B2 GdMg (space group Pm-3m) by DFT (PBE) => modulus of elasticity in shear 20 GPa, Young's modulus of elasticity 51 GPa
CaLaAu2Ge2 (space group P-6m2) by r2SCAN meta-GGA => modulus of elasticity in shear 39 GPa, Young's modulus of elasticity 99 GPa
LaNiSn (space group Pnma) by r2SCAN meta-GGA => modulus of elasticity in shear 32.2 GPa, Young's modulus of elasticity 84 GPa
half-Heusler LiZnAs (space group F-43m) by r2SCAN meta-GGA => modulus of elasticity in shear 36.3 GPa, Young's modulus of elasticity 91 GPa
trigonal Ac2ThO4Br2 (space group P-3m1) by r2SCAN+rVV10 => modulus of elasticity in shear 21 GPa, Young's modulus of elasticity 55 GPa
cubic Os2WAl (space group Fm-3m) by r2SCAN meta-GGA => modulus of elasticity in shear 104 GPa, Young's modulus of elasticity 280 GPa
orthorhombic HoOCl (space group Pmmn) by r2SCAN+rVV10 => modulus of elasticity in shear 20 GPa, Young's modulus of elasticity 51 GPa
hexagonal V2ZnC (space group P6_3/mmc) by r2SCAN meta-GGA => modulus of elasticity in shear 110 GPa, Young's modulus of elasticity 273 GPa
tetragonal Os2VAl (space group P4/mmm) by r2SCAN meta-GGA => modulus of elasticity in shear 160 GPa, Young's modulus of elasticity 405 GPa
Au2AgIn (space group Pmmn) by r2SCAN meta-GGA => modulus of elasticity in shear 19 GPa, Young's modulus of elasticity 53 GPa
hexagonal GdMgPt (space group P-62m) by DFT (PBE) => modulus of elasticity in shear 24.6 GPa, Young's modulus of elasticity 67 GPa
η-MoC by r2SCAN meta-GGA => modulus of elasticity in shear 153 GPa, Young's modulus of elasticity 400 GPa
orthorhombic Lu2AsO2 (space group Ibam) by r2SCAN meta-GGA => modulus of elasticity in shear 30 GPa, Young's modulus of elasticity 80 GPa
Ti2Ni3Si (space group P63/mmc) by r2SCAN meta-GGA => modulus of elasticity in shear 107 GPa, Young's modulus of elasticity 272 GPa
hexagonal ZrOsB (space group P-62m) by r2SCAN meta-GGA => modulus of elasticity in shear 166.1 GPa, Young's modulus of elasticity 411 GPa
CeRu2P2 (space group I4/mmm) by r2SCAN meta-GGA => modulus of elasticity in shear 101 GPa, Young's modulus of elasticity 244 GPa